Simulation summary

At the DFT (r2SCAN) level, La$_3$Pd$_2$Zn$_2$Si$_4$ (space group Immm, no. 71) shows an avg. Bader charge (La) of 1.49 e, an avg. Bader charge (Pd) of -0.79 e, an avg. Bader charge (Zn) of -0.44 e and an avg. Bader charge (Si) of -0.50 e.
According to DFT (r2SCAN), Sc3FeCo8 (space group R3m) has an avg. Bader charge (Sc) of 1.49 e, an avg. Bader charge (Fe) of 0.17 e and an avg. Bader charge (Co) of -0.58 e.
At the r2SCAN+rVV10 level, BaIn$_2$Bi (space group P4/mmm, no. 123) shows an avg. Bader charge (Ba) of 1.12 e, an avg. Bader charge (In) of -0.15 e and an avg. Bader charge (Bi) of -0.82 e.
At the r2SCAN+rVV10 level, CsGdS$_4$ (space group P4/nbm, no. 125) shows an avg. Bader charge (Cs) of 0.81 e, an avg. Bader charge (Gd) of 1.90 e and an avg. Bader charge (S) of -0.68 e.
According to DFT (r2SCAN), SrEu(CN$_2$)Br$_2$ (space group Cm, no. 8) has an avg. Bader charge (Sr) of 1.61 e, an avg. Bader charge (Eu) of 1.58 e, an avg. Bader charge (C) of 1.71 e, an avg. Bader charge (N) of -1.66 e and an avg. Bader charge (Br) of -0.79 e.
According to DFT (r2SCAN), HfZr$_3$P$_4$ (space group Pm-3m, no. 221) has an avg. Bader charge (Hf) of 1.82 e, an avg. Bader charge (Zr) of 1.74 e and an avg. Bader charge (P) of -1.76 e.
According to r2SCAN+rVV10, Li$_2$TlAsBr$_6$ (space group R-3, no. 148) has an avg. Bader charge (Li) of 0.91 e, an avg. Bader charge (Tl) of 0.73 e, an avg. Bader charge (As) of 1.06 e and an avg. Bader charge (Br) of -0.60 e.
According to DFT (r2SCAN), Ca2Au2Al6Si3 (space group I4mm) has an avg. Bader charge (Ca) of 1.40 e, an avg. Bader charge (Au) of -3.35 e, an avg. Bader charge (Al) of 1.70 e and an avg. Bader charge (Si) of -2.11 e.
According to DFT (r2SCAN), La2SbS5Br (space group Pnma) has an avg. Bader charge (La) of 1.97 e, an avg. Bader charge (Sb) of 1.22 e, an avg. Bader charge (S) of -0.89 e and an avg. Bader charge (Br) of -0.70 e.
At the DFT (r2SCAN) level, Th3P4-type U$_3$As$_4$ shows an avg. Bader charge (U) of 1.65 e and an avg. Bader charge (As) of -1.24 e.
At the DFT (r2SCAN) level, AgGaSn (space group Imm2, no. 44) shows an avg. Bader charge (Ag) of -0.23 e, an avg. Bader charge (Ga) of 0.07 e and an avg. Bader charge (Sn) of 0.16 e.
At the r2SCAN+rVV10 level, Ba2MgHfSe5 (space group Cmc21) shows an avg. Bader charge (Ba) of 1.45 e, an avg. Bader charge (Mg) of 1.64 e, an avg. Bader charge (Hf) of 2.12 e and an avg. Bader charge (Se) of -1.33 e.